Relaxed structures from a DFT study of interstitial C in InAl3P4 (P-43m)

They can include metastable forms and reference structures, such as a clean host or a free molecule. Learned potentials proposed many of the starting structures, and made any amorphous part.

A periodic cell (Al36CIn12P48), relaxed in r2SCAN:
97
Lattice="5.5794 11.1589 5.5794 5.5794 5.5794 -11.1589 -5.5794 11.1589 -5.5794" pbc="T T T"
Al 2.77 16.002 -13.938
C 2.727 17.841 -13.881
P 3.957 18.483 -12.779
P 1.33 14.968 -12.493
Al 2.805 8.355 -11.154
In 0.061 16.75 -11.215
Al 2.808 13.813 -11.073
Al 2.756 19.638 -11.12
P 4.116 15.305 -9.756
P 4.085 9.735 -9.704
P -1.404 15.286 -9.727
P 1.469 18.205 -9.723
P 4.123 20.903 -9.666
P 1.427 12.557 -9.642
Al 2.812 5.567 -8.368
Al 0.025 8.37 -8.375
Al -2.788 11.146 -8.354
Al -0.003 13.947 -8.352
Al 5.578 13.985 -8.394
Al 2.785 16.736 -8.387
Al 5.572 19.519 -8.384
Al 2.744 22.307 -8.353
Al 5.494 24.962 -8.386
Al 5.545 8.474 -8.342
Al 2.768 11.138 -8.324
P 4.148 7.039 -7.055
P 4.102 12.658 -7.064
P 1.437 9.697 -6.99
P 7.006 9.797 -7.008
P -1.47 12.617 -7.022
P 1.444 15.308 -7.038
P 7.035 15.303 -7.04
P 4.115 18.195 -7.049
P 1.425 20.845 -7.035
P 7.042 20.829 -7.042
P 4.057 23.718 -7.001
Al 2.79 2.796 -5.554
Al 2.812 8.361 -5.584
In 5.557 11.245 -5.569
Al -2.753 14.046 -5.619
Al 2.765 13.952 -5.595
Al 8.384 13.983 -5.579
In 0.015 16.823 -5.606
In 5.577 16.752 -5.583
Al 2.794 19.536 -5.586
In 5.582 22.29 -5.582
In -0.042 11.169 -5.538
In -5.402 11.237 -5.407
P 1.516 6.978 -4.151
P -1.346 9.426 -4.238
P 4.123 15.27 -4.153
P -1.425 15.376 -4.16
P 4.125 9.728 -4.142
P 1.437 12.626 -4.117
P 7.048 12.654 -4.11
P 9.754 15.289 -4.116
P 1.471 18.232 -4.11
P 7.053 18.182 -4.12
P 4.125 20.853 -4.115
P -3.958 12.891 -3.959
Al 0.007 2.771 -2.773
Al 2.836 5.557 -2.81
Al 0.082 8.244 -2.778
Al 5.566 8.371 -2.817
Al 2.772 11.155 -2.8
Al 5.573 13.959 -2.787
Al 0.039 14.055 -2.828
Al 2.807 16.73 -2.829
Al 0.001 19.56 -2.776
P 1.459 4.15 -1.493
P 4.098 7.076 -1.479
P 1.406 9.725 -1.466
P 4.111 12.613 -1.47
P 1.492 15.317 -1.458
P 7.048 15.275 -1.457
P 4.16 18.145 -1.514
P -1.458 18.223 -1.457
P -1.439 6.994 -1.444
P 1.465 20.868 -1.41
In -0.171 11.255 -0.175
Al 2.778 19.396 -0.078
In 0.023 5.559 0.02
Al 2.771 8.408 -0.005
In 5.577 11.173 -0.004
Al 2.779 13.938 -0.009
In -0.022 16.726 -0.025
In 5.579 16.709 0.001
P 1.452 7.064 1.445
P 1.395 12.594 1.392
P 1.45 18.141 1.446
P 4.122 9.725 1.456
P 7.042 12.606 1.469
P 4.122 15.248 1.463
Al 2.788 5.616 2.784
Al 2.79 11.179 2.79
Al 2.797 16.705 2.794
P 4.189 12.584 4.191

A periodic cell (Al36CIn12P48, charge -2), relaxed in r2SCAN:
97
Lattice="5.5794 11.1589 5.5794 5.5794 5.5794 -11.1589 -5.5794 11.1589 -5.5794" pbc="T T T"
P 4.103 12.618 -12.626
P 1.449 15.28 -12.628
P 4.1 18.193 -12.629
Al -2.762 13.918 -11.154
Al 2.78 13.954 -11.156
In -0.004 16.745 -11.166
Al 2.78 19.529 -11.159
In -0.036 11.168 -11.101
In 5.564 16.767 -11.145
P 4.112 9.702 -9.711
P 1.455 12.646 -9.681
P -1.445 15.283 -9.695
P 4.111 15.29 -9.699
P 1.443 18.199 -9.699
P 4.144 20.867 -9.741
P 6.976 18.199 -9.623
Al 5.581 8.375 -8.376
Al 2.769 11.149 -8.373
Al 5.579 13.95 -8.377
Al 2.824 22.33 -8.422
Al 8.348 22.299 -8.37
Al 5.585 25.101 -8.4
Al 0.019 13.987 -8.317
Al 2.777 16.744 -8.34
Al 8.316 16.748 -8.336
Al 5.507 19.54 -8.311
P 4.113 7.037 -7.053
P 1.411 9.683 -7.078
P 4.109 12.612 -7.059
P 1.447 20.94 -7.13
P 4.147 23.774 -7.056
P 7.038 9.712 -7.048
P -1.461 12.624 -7.041
P 1.437 15.348 -6.953
P 6.996 15.289 -7.013
P 4.018 18.229 -6.969
P 9.679 18.194 -7.014
P 7.005 20.875 -7.009
Al 8.425 13.96 -5.651
Al 2.769 8.385 -5.611
In -0.017 11.14 -5.595
In -5.525 11.173 -5.613
In 5.593 11.189 -5.594
Al 2.78 13.928 -5.583
Al -2.738 13.986 -5.56
In 5.506 16.76 -5.554
Al 8.339 19.521 -5.572
In 0.125 5.52 -5.452
In 0.084 16.997 -5.497
Al 2.517 19.51 -5.525
C 1.014 18.696 -4.567
P -1.501 9.682 -4.168
P 4.111 9.728 -4.167
P 7.113 12.621 -4.181
P 9.727 15.297 -4.155
P 4.059 20.827 -4.159
P 1.508 7.071 -4.072
P -4.102 12.648 -4.123
P 1.445 12.594 -4.133
P 4.214 15.127 -4.13
P -1.375 15.351 -4.144
P 7.011 18.183 -4.115
P 2.283 18.361 -3.283
Al 0.058 19.507 -3.058
Al 0.005 2.758 -2.76
Al 2.81 5.59 -2.769
Al -0.032 8.385 -2.81
Al 5.558 8.405 -2.806
Al -2.794 11.15 -2.81
Al 2.788 11.158 -2.79
Al -0.005 13.931 -2.799
Al 5.658 13.866 -2.786
Al -2.763 16.745 -2.802
Al 8.368 16.72 -2.809
Al 5.477 19.461 -2.798
Al 2.788 22.292 -2.788
Al 3.018 16.413 -2.561
P -1.391 18.227 -1.561
P 4.096 7.072 -1.485
P 1.413 9.726 -1.467
P 1.417 20.832 -1.516
P 1.465 4.124 -1.445
P 4.128 12.607 -1.449
P 1.451 15.125 -1.364
P 7.072 15.249 -1.444
P 4.273 18.071 -1.305
In 0.024 16.759 -0.074
Al 2.777 19.461 -0.104
In -0.008 5.587 -0.006
Al 2.776 8.405 -0.021
In 5.575 11.13 -0.004
Al 2.792 13.865 0.082
P 1.459 7.041 1.441
P 4.032 9.779 1.448
P 1.463 18.182 1.432
P 7.036 12.603 1.456
P 4.135 15.248 1.494

A periodic cell (Al36CIn12P48, charge -1, atomic moments summing to 0.4 μB), relaxed in r2SCAN with forces of up to 0.14 eV/Å left:
97
Lattice="5.5794 11.1589 5.5794 5.5794 5.5794 -11.1589 -5.5794 11.1589 -5.5794" pbc="T T T"
P 1.448 18.204 -15.263
Al -0.055 13.96 -13.907
Al 2.767 16.731 -13.932
P 1.422 15.285 -12.596
P 4.109 18.199 -12.615
P 4.103 23.794 -12.609
Al 2.805 8.402 -11.197
In 0.073 11.1 -11.151
Al 2.781 13.951 -11.159
In -0.135 16.717 -11.2
Al 2.768 19.526 -11.153
In 5.568 22.334 -11.16
In 5.53 5.582 -11.103
Al -2.567 13.632 -10.785
P 4.142 9.719 -9.727
P 1.493 12.591 -9.682
P 4.125 15.288 -9.712
P 1.408 18.171 -9.742
P 4.104 20.877 -9.71
P 7.007 23.779 -9.673
P -1.315 15.219 -9.523
Al 5.571 8.402 -8.354
Al 2.817 11.135 -8.355
Al 8.368 11.167 -8.361
Al 5.578 13.959 -8.361
Al 8.352 16.74 -8.365
Al 2.774 16.753 -8.398
Al 5.578 19.545 -8.393
Al -2.784 11.075 -8.262
Al 0.108 13.911 -8.259
Al 2.773 22.321 -8.349
P 4.072 7.074 -7.109
P 4.102 18.226 -7.072
P 7.084 20.867 -7.097
P 1.446 9.707 -7.029
P 7.034 9.732 -7.018
P -1.439 12.593 -6.997
P 4.133 12.615 -7.026
P 1.507 15.307 -6.991
P 7.018 15.297 -7.018
P 1.432 20.857 -7.039
P 4.156 23.693 -6.984
P 2.35 4.28 -6.343
Al 2.799 8.365 -5.59
Al -2.79 13.936 -5.566
Al 2.796 13.946 -5.569
In -0.017 16.752 -5.59
In 5.551 16.783 -5.587
Al 2.776 19.536 -5.585
Al -2.807 8.352 -5.539
In 0.01 11.141 -5.537
In 5.604 11.198 -5.531
Al 8.359 13.966 -5.548
P 1.441 6.995 -4.179
P 4.068 15.32 -4.17
P 7.013 18.291 -4.2
P -1.463 9.694 -4.098
P 4.124 9.715 -4.124
P 1.466 12.62 -4.1
P 7.027 12.677 -4.055
P -1.458 15.289 -4.12
P 9.633 15.307 -4.066
P 1.426 18.221 -4.126
P 4.112 20.87 -4.125
Al 0.003 2.792 -2.783
Al 2.784 5.542 -2.814
Al -2.745 5.587 -2.843
Al 0.03 8.354 -2.813
Al 5.569 8.357 -2.806
Al 2.832 11.188 -2.77
Al -0.003 13.954 -2.781
Al 5.604 14.179 -2.778
Al 8.13 16.729 -2.791
Al 2.764 16.758 -2.81
Al -0.019 19.545 -2.777
Al 5.569 19.547 -2.809
C 6.657 15.611 -1.991
P 4.097 7.034 -1.476
P -1.454 7.054 -1.473
P 1.47 9.713 -1.469
P 4.175 12.69 -1.478
P 1.449 15.297 -1.452
P 4.077 18.239 -1.486
P 1.455 4.116 -1.447
P 1.418 20.831 -1.375
In 5.611 16.697 -0.213
In 0.005 5.602 -0.014
Al 2.787 8.374 -0.004
In 0.003 11.162 -0.013
In 5.564 11.172 -0.015
Al 2.805 13.955 -0.01
P 1.458 12.624 1.444
P 4.195 15.294 1.383
P 1.458 7.047 1.459
P 4.11 9.715 1.452
P 7.002 12.469 1.605
P 4.12 12.613 4.117

A periodic cell (Al36CIn12P48, charge +1, atomic moments summing to 0.5 μB), relaxed in r2SCAN:
97
Lattice="5.5794 11.1589 5.5794 5.5794 5.5794 -11.1589 -5.5794 11.1589 -5.5794" pbc="T T T"
Al 2.785 15.92 -13.948
C 2.783 17.806 -13.938
P 4.125 23.816 -12.611
P 1.316 15.008 -12.475
Al 2.802 8.353 -11.156
In 0.017 16.762 -11.173
Al 2.804 13.822 -11.068
Al 2.725 19.663 -11.117
P 4.103 9.725 -9.71
P -1.419 15.276 -9.717
P 4.109 15.305 -9.744
P 1.467 18.213 -9.721
P 4.129 20.892 -9.683
P 1.43 12.554 -9.642
Al 2.804 5.576 -8.365
Al 0.017 8.369 -8.376
Al -2.788 11.155 -8.358
Al 0.002 13.949 -8.351
Al 5.577 13.989 -8.384
Al 2.785 16.744 -8.38
Al 5.574 19.514 -8.382
Al 2.747 22.303 -8.36
Al 5.493 24.975 -8.381
Al 5.543 8.501 -8.306
Al 2.78 11.135 -8.328
P 4.145 7.049 -7.052
P 4.097 12.66 -7.062
P 1.442 9.695 -7
P 7.007 9.823 -7.007
P -1.474 12.627 -7.016
P 1.444 15.311 -7.037
P 7.032 15.306 -7.034
P 4.114 18.199 -7.045
P 9.762 18.164 -6.973
P 7.043 20.83 -7.043
P 1.429 20.851 -7.032
P 4.063 23.715 -7.006
Al 2.784 2.79 -5.564
Al 2.808 8.369 -5.576
In -0.013 11.183 -5.565
In 5.547 11.261 -5.555
Al 2.768 13.961 -5.591
Al 8.378 13.987 -5.576
Al -2.724 14.081 -5.617
In 0.027 16.84 -5.613
In 5.575 16.757 -5.579
Al 2.796 19.541 -5.582
In 5.583 22.287 -5.582
In -5.435 11.204 -5.436
P -1.32 9.435 -4.261
P 4.125 15.272 -4.15
P -1.428 15.405 -4.154
P 1.517 6.973 -4.147
P 4.124 9.733 -4.138
P 1.435 12.633 -4.113
P 7.051 12.657 -4.106
P 9.745 15.292 -4.108
P 1.474 18.235 -4.106
P 7.052 18.188 -4.118
P 4.124 20.86 -4.111
P -3.968 12.872 -3.97
Al 0.041 14.086 -2.856
Al 0.003 2.77 -2.775
Al 2.832 5.554 -2.798
Al 0.089 8.245 -2.776
Al 5.567 8.383 -2.81
Al 2.777 11.164 -2.796
Al 5.575 13.963 -2.784
Al 2.801 16.725 -2.829
Al 0.002 19.564 -2.779
P -1.61 12.882 -1.612
P 1.45 4.144 -1.476
P 4.098 7.079 -1.48
P 1.414 9.725 -1.471
P 4.112 12.618 -1.468
P 1.477 15.312 -1.45
P 7.048 15.281 -1.456
P 4.155 18.139 -1.513
P -1.446 7.006 -1.447
P 1.472 20.872 -1.416
In -0.143 11.217 -0.142
Al 2.777 19.397 -0.084
In 0.02 5.575 0.019
Al 2.777 8.412 -0.002
In 5.578 11.178 -0.005
Al 2.78 13.937 -0.006
In -0.02 16.742 -0.021
In 5.576 16.707 0.003
P 1.447 7.078 1.444
P 1.399 12.593 1.397
P 4.126 9.728 1.454
P 7.041 12.61 1.469
P 4.119 15.25 1.465
P 1.453 18.155 1.454
Al 2.786 5.649 2.787
Al 2.79 11.171 2.79
Al 2.796 16.707 2.795

A periodic cell (Al18CIn6P24), relaxed in r2SCAN with forces of up to 0.20 eV/Å left:
49
Lattice="-5.5794 -5.5794 5.5794 -5.5794 5.5794 5.5794 -5.5794 0 -11.1589" pbc="T T T"
P -7.048 -1.446 -9.652
P -9.762 -1.572 -6.958
P -7.377 1.283 -6.903
P -9.786 4.199 -6.917
In -5.455 0.106 -5.733
Al -8.238 -2.79 -5.579
In -11.173 -0.062 -5.524
Al -8.506 2.784 -5.495
In -11.124 -5.413 -5.357
P -6.874 -1.421 -4.213
P -9.746 1.399 -4.058
P -9.427 -4.001 -3.937
Al -8.222 0.005 -2.864
Al -2.771 -0.041 -2.776
Al -11.171 2.765 -2.761
Al -11.862 -2.876 -2.722
C -10.022 -3.042 -2.541
P -9.375 -1.653 -1.63
P -4.103 -1.504 -1.47
P -6.974 1.461 -1.48
P -9.636 4.107 -1.52
P -12.571 1.384 -1.448
In -11.016 -0.203 -0.202
Al -8.206 -2.835 0.025
In -5.574 -0.039 -0.023
Al -8.342 2.766 -0.028
P -9.615 -4.133 1.43
P -12.527 -1.543 1.354
P -9.676 1.356 1.351
P -6.984 -1.455 1.505
P -4.186 1.437 1.488
P -7.026 4.098 1.458
Al -11.109 -2.832 2.73
Al -11.104 2.734 2.718
Al -13.772 -0.085 2.761
Al -2.964 -0.124 2.799
Al -8.354 -0.011 2.782
Al -5.633 -2.832 2.853
Al -5.612 2.8 2.86
P -9.714 -1.472 4.077
P -12.504 1.404 4.109
P -7.068 -4.16 4.196
P -7.043 1.422 4.171
Al -8.481 -2.824 5.556
In -11.109 -0.043 5.596
Al -8.361 2.785 5.609
P -7.277 -1.387 6.994
P -9.747 1.484 7.063
Al -8.48 0.052 8.432

A periodic cell (Al36CIn12P48), relaxed in r2SCAN with forces of up to 0.13 eV/Å left:
97
Lattice="5.5794 11.1589 5.5794 5.5794 5.5794 -11.1589 -5.5794 11.1589 -5.5794" pbc="T T T"
P 1.395 18.151 -15.233
Al 2.785 11.182 -13.93
Al -0.003 13.954 -13.93
P 1.458 15.289 -12.601
P 4.1 23.735 -12.633
In 5.553 11.184 -11.151
Al 2.877 14.002 -11.193
Al 2.826 19.515 -11.165
Al 2.791 8.385 -11.141
In 0.01 16.723 -11.126
In 0.068 11.347 -10.973
P -1.674 15.372 -9.785
P 4.174 9.662 -9.698
P 4.226 15.317 -9.741
P 1.488 18.188 -9.707
P 4.148 20.861 -9.694
P 7.031 23.785 -9.693
P 1.733 12.774 -9.525
Al -0.011 8.389 -8.37
Al 5.625 13.948 -8.374
Al 2.907 16.78 -8.413
Al 0.011 19.513 -8.388
Al 5.565 8.328 -8.324
Al 2.9 11.117 -8.338
Al -0.705 13.888 -8.324
Al 5.626 19.598 -8.316
Al 2.827 22.306 -8.338
C 1.13 13.734 -8.147
P 1.736 15.118 -7.199
P 1.456 9.727 -7.053
P 7.071 9.667 -7.052
P 4.1 7.015 -7
P 4.221 12.591 -7.02
P 7.06 15.286 -7.03
P 4.175 18.233 -7.032
P 9.683 18.204 -7.036
P 1.456 20.852 -7.042
P 4.132 23.79 -6.989
P -1.813 12.468 -6.921
P 7.033 20.971 -6.928
In 0.079 16.571 -5.785
In 0.015 11.246 -5.663
Al 2.776 8.388 -5.583
In 5.662 11.137 -5.569
Al 2.905 13.92 -5.556
Al 8.38 13.934 -5.58
In 5.607 16.748 -5.577
In 11.13 16.72 -5.595
Al 2.806 19.53 -5.591
Al -2.937 13.962 -5.503
P -1.453 9.752 -4.172
P 1.476 12.629 -4.154
P -1.432 15.263 -4.196
P 1.444 18.107 -4.23
P 1.404 7.09 -4.147
P 4.151 9.701 -4.147
P 7.078 12.606 -4.094
P 4.168 15.296 -4.109
P 9.693 15.274 -4.114
P 7.039 18.213 -4.11
P 4.119 20.898 -4.122
Al -0.04 19.427 -2.862
Al 2.675 5.644 -2.786
Al -0.019 8.426 -2.819
Al -2.782 11.151 -2.789
Al 2.799 11.151 -2.827
Al 0.011 13.949 -2.82
Al 5.584 13.938 -2.799
Al -2.772 16.7 -2.83
Al 2.788 16.732 -2.816
Al 8.359 16.736 -2.787
Al 2.623 22.208 -2.82
P 1.403 4.139 -1.453
P 4.137 6.999 -1.493
P -1.432 7.063 -1.49
P 1.486 9.703 -1.48
P -1.427 12.612 -1.475
P 4.103 12.621 -1.483
P 1.453 15.289 -1.473
P 6.984 15.301 -1.479
P 4.092 18.215 -1.48
P 1.352 20.759 -1.476
Al 8.263 13.937 -0.051
Al 2.807 8.341 -0.029
In 5.543 11.143 -0.04
In 0.084 11.207 -0.018
Al 2.794 13.966 -0.011
In 0.008 16.744 -0.003
In 5.545 16.765 -0.014
Al 2.777 19.537 0
P 1.479 7.024 1.441
P 4.115 9.682 1.431
P 6.973 12.601 1.437
P 1.489 12.665 1.488
P 4.105 15.306 1.454
Al 2.803 11.153 2.782
Al 5.545 13.956 2.783

A periodic cell (Al18CIn6P24, charge -2), relaxed in r2SCAN with forces of up to 0.20 eV/Å left:
49
Lattice="-5.5794 -5.5794 5.5794 -5.5794 5.5794 5.5794 -5.5794 0 -11.1589" pbc="T T T"
Al -8.284 -0.084 -8.296
P -9.644 -1.526 -7.021
P -7.022 1.507 -7.015
P -9.815 4.154 -6.768
In -11.034 0.072 -5.657
Al -8.293 -2.851 -5.589
In -5.57 0.026 -5.575
In -11.257 -5.46 -5.466
Al -8.371 2.818 -5.514
P -12.364 -1.457 -4.228
P -9.671 -4.101 -4.071
P -7.003 -1.45 -4.112
P -9.644 1.45 -4.073
P -12.595 4.053 -4.106
Al -11.087 -2.753 -2.768
Al -8.317 0 -2.748
Al -2.849 0.05 -2.739
Al -11.189 2.718 -2.738
P -7.05 -4.106 -1.472
P -12.683 1.379 -1.519
P -9.722 4.132 -1.47
P -4.11 -1.495 -1.414
P -9.66 -1.424 -1.398
P -6.989 1.492 -1.417
Al -8.339 -2.782 0.028
In -11.192 0.069 -0.038
Al -8.389 2.835 -0.001
In -5.512 0.035 0.051
P -3.876 1.307 1.439
P -9.682 1.473 1.429
P -7.182 4.248 1.437
P -9.726 -4.089 1.47
P -6.959 -1.499 1.456
P -12.594 -1.419 1.47
C -4.118 3.105 1.523
Al -8.31 0.017 2.713
Al -5.502 -2.892 2.778
Al -11.146 -2.733 2.785
Al -13.952 -0.003 2.795
Al -11.128 2.789 2.797
Al -5.594 3.043 2.756
P -9.68 -1.369 4.005
P -6.952 1.477 4.026
P -7.073 -4.07 4.131
In -11.185 -0.028 5.528
Al -8.407 -2.629 5.606
Al -8.333 2.688 5.588
P -9.643 1.277 7.037
Al -8.802 -0.881 7.939

A periodic cell (Al18CIn6P24, charge -1, atomic moments summing to 0.5 μB), relaxed in r2SCAN with forces of up to 0.20 eV/Å left:
49
Lattice="-5.5794 -5.5794 5.5794 -5.5794 5.5794 5.5794 -5.5794 0 -11.1589" pbc="T T T"
P -7.004 1.362 -7.1
P -9.698 -1.472 -7.003
Al -8.459 2.662 -5.802
In -11.157 -0.019 -5.551
Al -8.381 -2.809 -5.522
In -5.573 -0.002 -5.53
P -7.028 -1.468 -4.088
P -9.68 1.455 -4.13
P -9.649 -4.131 -4.009
P -12.591 -1.448 -4.049
Al -11.126 -2.788 -2.763
Al -8.356 -0.01 -2.77
Al -2.805 0.024 -2.757
Al -11.155 2.825 -2.82
Al -5.604 -2.803 -2.728
Al -5.56 2.813 -2.526
P -12.634 1.537 -1.505
P -9.674 -1.462 -1.419
P -4.119 -1.461 -1.436
P -9.736 4.105 -1.418
P -7.056 -4.047 -1.333
P -7.057 1.376 -1.343
In -11.182 0.044 -0.104
Al -8.438 2.744 0.033
Al -8.393 -2.759 0.114
In -5.59 -0.072 0.067
In -16.624 0.003 0.051
P -13.078 -1.196 0.907
P -7.107 4.121 1.448
P -9.765 -4.082 1.547
P -9.772 1.396 1.51
P -4.134 1.418 1.489
P -7.046 -1.463 1.567
C -12.376 -1.429 2.521
Al -5.648 2.781 2.745
Al -2.781 -0.065 2.771
Al -5.582 -2.816 2.853
Al -13.78 -0.099 2.937
Al -8.402 -0.022 2.869
P -4.197 4.105 4.017
P -7.04 1.442 4.146
P -7.004 -4.162 4.19
P -9.601 -1.478 4.299
In -11.178 -0.007 5.598
Al -8.374 2.775 5.588
Al -8.298 -2.832 5.685
P -7.016 4.122 6.984
P -9.72 1.462 7.056
Al -8.377 0.019 8.376

A periodic cell (Al36CIn12P48, charge -1, atomic moments summing to 0.5 μB), relaxed in r2SCAN:
97
Lattice="5.5794 11.1589 5.5794 5.5794 5.5794 -11.1589 -5.5794 11.1589 -5.5794" pbc="T T T"
P 1.454 15.264 -12.619
Al 2.711 19.408 -11.392
In 0.008 11.171 -11.167
In 5.567 11.165 -11.165
Al 2.786 13.939 -11.152
In 0.007 16.726 -11.152
Al 2.835 8.342 -11.094
In 5.585 16.756 -11.141
P 3.67 21.146 -10.269
P 4.128 9.713 -9.688
P 1.47 12.611 -9.676
P -1.45 15.304 -9.666
P 4.133 15.272 -9.708
P 1.488 18.19 -9.729
P 6.977 18.248 -9.652
P 6.981 23.715 -9.704
C 4.364 20.919 -8.655
Al 5.548 8.345 -8.407
Al 0.01 13.946 -8.358
Al 5.583 13.942 -8.36
Al 2.804 16.727 -8.373
Al 8.331 16.752 -8.369
Al 0.027 19.532 -8.386
Al 8.359 22.291 -8.358
Al 5.562 25.093 -8.353
Al 2.803 11.158 -8.339
Al 2.951 22.233 -8.254
Al 5.604 19.575 -8.152
P 6.969 9.695 -7.141
P 4.121 7.019 -7.033
P 1.454 9.686 -7.035
P -1.46 12.608 -7.042
P 4.161 12.594 -7.009
P 1.46 15.282 -7.029
P 7.036 15.27 -7.02
P 4.116 18.129 -6.98
P 9.694 18.181 -7.029
P 1.441 20.849 -7.017
P 4.122 23.856 -6.952
P 7.148 20.863 -6.913
In -0.012 5.595 -5.564
Al 2.802 8.366 -5.576
In -0.009 11.142 -5.588
Al -2.8 13.931 -5.583
Al 2.804 13.933 -5.588
In 0.001 16.744 -5.582
Al 2.781 19.509 -5.584
Al 2.779 2.83 -5.527
In 5.678 11.166 -5.531
Al 8.346 13.922 -5.541
In 5.581 16.696 -5.547
P -1.468 9.645 -4.171
P 1.462 7.041 -4.11
P 4.147 9.704 -4.137
P -4.131 12.586 -4.136
P 1.463 12.593 -4.144
P -1.456 15.269 -4.14
P 4.106 15.264 -4.109
P 9.702 15.275 -4.117
P 1.44 18.197 -4.11
P 7.041 18.166 -4.098
P 4.126 20.856 -4.136
P 7.074 12.614 -4.013
Al 2.789 5.589 -2.765
Al -0.004 8.369 -2.789
Al -2.797 11.087 -2.845
Al 2.801 11.148 -2.797
Al 0.005 13.928 -2.818
Al 5.569 13.95 -2.776
Al 2.779 16.721 -2.802
Al 8.363 16.709 -2.764
Al 5.572 19.515 -2.796
Al -0.032 19.566 -2.832
Al 2.789 22.301 -2.795
P -1.44 12.519 -1.561
P 1.446 4.119 -1.451
P -1.469 7.038 -1.468
P 4.132 7.05 -1.462
P 1.448 9.714 -1.46
P 4.094 12.627 -1.451
P 1.469 15.249 -1.477
P 4.106 18.18 -1.468
P -1.502 18.266 -1.536
P 1.448 20.843 -1.468
P 7.012 15.287 -1.421
In -0.015 16.783 -0.156
Al 2.79 8.381 -0.013
In 5.572 11.171 -0.023
Al 2.768 13.938 0.03
Al 2.747 19.471 -0.009
In -0.009 22.291 -0.012
P 1.449 7.045 1.435
P 4.094 9.747 1.433
P 7.027 12.609 1.467
P 4.123 15.277 1.462
Al 2.78 5.574 2.755
Al 5.571 13.934 2.8

A periodic cell (Al18CIn6P24, charge -1, atomic moments summing to 0.5 μB), relaxed in r2SCAN with forces of up to 0.15 eV/Å left:
49
Lattice="-5.5794 -5.5794 5.5794 -5.5794 5.5794 5.5794 -5.5794 0 -11.1589" pbc="T T T"
Al -8.311 0.111 -8.396
P -9.592 -1.295 -7.03
P -6.985 1.516 -7.025
Al -8.382 -2.734 -5.589
In -11.151 0.018 -5.566
In -5.561 0.018 -5.595
Al -8.355 2.81 -5.568
In -11.192 5.476 -5.534
P -9.757 -4.094 -4.167
P -7.026 -1.442 -4.135
P -9.687 1.48 -4.11
P -12.6 -1.318 -4.011
P -12.638 4.066 -4.044
Al -2.864 -0.234 -2.945
Al -11.145 -2.72 -2.781
Al -8.339 0.016 -2.804
Al -11.169 2.763 -2.752
Al -13.986 0.074 -2.728
P -7.072 -4.146 -1.468
P -4.186 -1.566 -1.478
P -9.662 -1.431 -1.455
P -6.984 1.451 -1.506
P -9.702 4.123 -1.475
P -15.277 -1.452 -1.438
P -12.624 1.471 -1.395
P -1.938 0.884 -1.2
Al -8.349 2.746 -0.075
Al -8.323 -2.757 0.004
In -11.151 -0.01 -0.002
In -5.447 0.082 -0.038
P -9.665 -4.122 1.439
P -6.99 -1.345 1.38
P -9.7 1.468 1.419
P -4.044 1.579 1.436
P -7.004 4.025 1.361
P -12.602 -1.442 1.464
Al -11.111 -2.768 2.792
Al -13.985 0.017 2.755
Al -8.35 0.027 2.763
Al -11.204 2.738 2.769
Al -5.565 2.777 2.805
Al -5.567 -2.557 2.862
P -9.684 -1.399 4.11
P -7.047 1.475 4.149
C -6.777 -3.089 4.24
Al -8.18 -2.626 5.531
In -11.156 0.018 5.579
Al -8.411 2.77 5.622
P -9.793 1.498 7.115

A periodic cell (Al36CIn12P48, charge -1, atomic moments summing to 0.5 μB), relaxed in r2SCAN with forces of up to 0.14 eV/Å left:
97
Lattice="5.5794 11.1589 5.5794 5.5794 5.5794 -11.1589 -5.5794 11.1589 -5.5794" pbc="T T T"
Al 0 13.965 -13.954
Al 2.755 11.186 -13.897
P 4.083 12.621 -12.578
P 1.46 15.293 -12.613
P 4.104 23.763 -12.572
Al 2.788 8.393 -11.165
In 0 16.749 -11.164
Al 2.812 19.526 -11.151
In -0.015 11.197 -11.141
Al 2.801 13.99 -11.13
In 5.579 22.302 -11.146
P 4.134 9.712 -9.704
P 1.461 12.641 -9.688
P 7.038 12.598 -9.685
P -1.452 15.291 -9.703
P 4.169 15.325 -9.713
P 1.469 18.186 -9.706
P 4.107 20.88 -9.684
P 7.028 23.785 -9.699
Al 2.857 5.642 -8.41
Al 5.622 8.409 -8.373
Al 2.79 11.159 -8.373
Al 0 13.964 -8.359
Al 5.586 13.961 -8.37
Al 2.803 16.732 -8.368
Al 8.346 16.777 -8.38
Al 0.005 19.515 -8.383
Al 5.567 19.539 -8.352
Al 2.772 22.35 -8.37
P 4.176 7.063 -7.077
P 1.443 9.703 -7.051
P -1.478 12.626 -7.054
P 1.46 20.863 -7.055
P 7.057 9.724 -7.01
P 4.125 12.619 -7.048
P 1.46 15.286 -7.026
P 7.037 15.297 -7.039
P 4.096 18.217 -7.038
P 7.001 20.885 -7.005
P 4.117 23.8 -7.04
Al 2.781 2.819 -5.596
Al 2.785 8.328 -5.639
In -0.013 11.17 -5.599
In 5.593 11.198 -5.566
Al 2.805 13.946 -5.576
Al -2.775 13.966 -5.573
Al 8.34 13.951 -5.559
In 0.008 16.754 -5.576
In 5.58 16.775 -5.615
Al 2.773 19.536 -5.578
P 4.15 9.619 -4.226
P 4.125 15.338 -4.178
P 1.455 7.045 -4.135
P -1.461 9.702 -4.137
P -4.101 12.628 -4.12
P 1.476 12.584 -4.133
P 6.986 12.672 -4.062
P -1.429 15.282 -4.119
P 9.716 15.295 -4.148
P 1.443 18.217 -4.108
P 7.038 18.22 -4.14
P 4.105 20.88 -4.127
Al 2.693 10.914 -2.919
Al -0.008 2.821 -2.786
Al 2.786 5.59 -2.8
Al -0.054 8.314 -2.796
Al -2.774 11.161 -2.785
Al 0.033 13.934 -2.78
Al -2.769 16.73 -2.778
Al 2.782 16.732 -2.802
Al 5.563 19.531 -2.802
Al 2.756 22.341 -2.818
Al 5.612 14.161 -2.726
Al -0.023 19.504 -2.742
P 4.122 7.041 -1.461
P 1.373 9.596 -1.455
P -1.436 12.614 -1.454
P 1.45 15.296 -1.459
P 7.156 15.42 -1.456
P 4.115 18.196 -1.463
P 1.451 20.876 -1.462
P 1.468 4.135 -1.449
C 4.383 13.642 -1.37
P 3.638 12.044 -1.183
Al 2.963 14.059 -0.065
In 0.011 0.028 -0.007
In 0.003 5.591 -0.002
Al 2.779 8.349 0.009
In 5.554 11.042 0.047
In 0.099 11.222 0.009
In 5.575 16.73 0
Al 2.781 19.53 -0.009
P 6.985 12.632 1.411
P 4.087 9.641 1.533
P 1.496 12.727 1.47
P 4.129 15.372 1.546
P 4.123 12.636 4.123
